DFT results

[LAK on r2SCAN geometries] amorphous indium-gallium oxide (1:2 In:Ga), metal with a share of the trapped electrons at interstitial H (charge -1; with two electrons trapped on metals) (remark: such values missed their lab check, which had only other elements; a learned potential made the glass; some sites may ionize in a larger cell; some sites aren't minima in HSE06; most sites include a lasting rearrangement of the glass; most sites are probably less stable than at charge +1): size of the quadrupole coupling C_Q of ¹¹⁵In (mean over 40 sites where that is In) = 307 MHz, size of the quadrupole coupling C_Q of ¹¹⁵In (lowest of 40 sites where that is In) = 116 MHz, size of the quadrupole coupling C_Q of ¹¹⁵In (highest of 40 sites where that is In) = 489 MHz, scatter (1σ) of the size of the quadrupole coupling C_Q of ¹¹⁵In (over 40 sites where that is In) = 90 MHz, size of the quadrupole coupling C_Q of ¹¹⁵In (mean over the 6 sites where it's bonded to 3 O) = 364 MHz, size of the quadrupole coupling C_Q of ¹¹⁵In (mean over the 22 sites where it's bonded to 4 O) = 313 MHz
[r2SCAN meta-GGA] amorphous indium-gallium oxide (1:5 In:Ga), metal with a share of the trapped electrons at interstitial H (charge -1; with two electrons trapped on metals) (remark: such values missed their lab check, which had only other elements; a learned potential made the glass; some sites may ionize in a larger cell; most sites include a lasting rearrangement of the glass; most sites are probably less stable than at charge +1): size of the quadrupole coupling C_Q of ¹¹⁵In (mean over the 4 sites where it's bonded to 5 O) = 271 MHz